DFT results

With HSE06, we obtain for Al2WO6 in P42/mnm a HSE06 Young's modulus of 364 GPa, an elastic shear modulus μ at the HSE06 level of 146 GPa, a Heyd–Scuseria–Ernzerhof (HSE06) bulk modulus B of 241 GPa and an E/ρ of 56.7 GPa cm³/g.
Calculations on BaV13O18 in R-3 with HSE06 yield a HSE06 Young's modulus of 206 GPa, an elastic shear modulus μ at the HSE06 level of 80 GPa and a bulk modulus B of 156 GPa.
With HSE06, we obtain for fresnoite (Ba2TiSi2O8) a HSE06 Young's modulus of 98 GPa, a G of 37.2 GPa, a Heyd–Scuseria–Ernzerhof (HSE06) bulk modulus B of 88 GPa and a Poisson ratio of the polycrystal of 0.316. Experiment gives it a shear modulus of 43.3 GPa (fresnoite, 298 K, isotropic average) and a bulk modulus of 77.6 GPa (fresnoite, 298 K, adiabatic).
With HSE06, we obtain for sp-BeP2N4 a HSE06 Young's modulus of 647 GPa, a G of 282.5 GPa and a bulk modulus B of 304 GPa.
With HSE06, we obtain for CaBeMn3O8 in R-3m a HSE06 Young's modulus of 205 GPa, an elastic shear modulus μ at the HSE06 level of 82 GPa, a Heyd–Scuseria–Ernzerhof (HSE06) bulk modulus B of 137 GPa and an E/ρ of 47.7 GPa cm³/g.
With HSE06, we obtain for Ba2ScSi2O7Br in P4bm a HSE06 Young's modulus of 116 GPa, a G of 45.1 GPa, a Heyd–Scuseria–Ernzerhof (HSE06) bulk modulus B of 91 GPa and a Poisson ratio of the polycrystal of 0.287.
With HSE06, we obtain for LaAl7V6O18 in R-3 a HSE06 Young's modulus of 275 GPa, an elastic shear modulus μ at the HSE06 level of 109 GPa and a bulk modulus B of 192 GPa.
Calculations on B3P3N8 in P31c with HSE06 yield a HSE06 Young's modulus of 469 GPa, a G of 194.9 GPa and a bulk modulus B of 263 GPa.
Calculations on BeSi2O5 in Pmmn with HSE06 yield a HSE06 Young's modulus of 339 GPa, an elastic shear modulus μ at the HSE06 level of 137 GPa, a Heyd–Scuseria–Ernzerhof (HSE06) bulk modulus B of 215 GPa and an E/ρ of 89.9 GPa cm³/g.
Calculations on PtSiO4 in I4_1md with HSE06 yield a HSE06 Young's modulus of 331 GPa, an elastic shear modulus μ at the HSE06 level of 126 GPa and a bulk modulus B of 288 GPa.